DFT results

r²SCAN run on orthorhombic F4RbTl (Pbcm) finished: distance to the next valence band = 0.00 eV
r²SCAN+rVV10 run on rhombohedral AgK4S8U3 (R-3m) finished: theoretical whole band gap of the insulating spin = 2.30 eV
r²SCAN run on monoclinic Cu2HgSSe3Si (Cm) finished: nearest neighbours (Si–S) = 2.15 Å, nearest neighbours (Cu–S) = 2.27 Å, nearest neighbours (Si–Se) = 2.30 Å, nearest neighbours (Hg–S) = 2.65 Å
r²SCAN+U run on triclinic F7Fe6O5 (P1) finished: electrons per atom (filled shells, Fe 3d) = 5.7, band centre from the valence band top (filled shells, Fe 3d) = -6.20 eV, electrons per atom (filled shells, O 2p) = 5.2, band centre from the valence band top (filled shells, O 2p) = -3.37 eV, electrons per atom (filled shells, F 2p) = 5.7, band centre from the valence band top (filled shells, F 2p) = -5.76 eV
r²SCAN+rVV10 shifted to the HSE06 gap run on H2TeO4 (P21/c) finished: refractive index at 589 nm (at 52° from a) = 1.84, refractive index at 589 nm (along b) = 1.86, refractive index at 589 nm (at 25° from c) = 1.91
r²SCAN+rVV10 shifted to the HSE06 gap run on monoclinic CuSbSrTe3 (P21/m) finished: refractive index at long wavelengths = 3.55, electronic permittivity = 12.6, refractive index at 589 nm = 4.64, birefringence at long wavelengths = 0.206, birefringence at 589 nm = 0.917, onset of direct absorption at 1 per μm = 1.53 eV
r²SCAN run on hexagonal Al9BaIr (P63/mmc) finished: energy of formation = -0.41 eV/atom
r²SCAN run on Ti10GaSb6 (P-31m) finished: interband ε2 (0.5 eV) = 64, interband ε2 (0.75 eV) = 49, interband ε2 (1 eV) = 38, interband ε2 (1.25 eV) = 29, interband ε2 (1.5 eV) = 22, interband ε2 (2 eV) = 16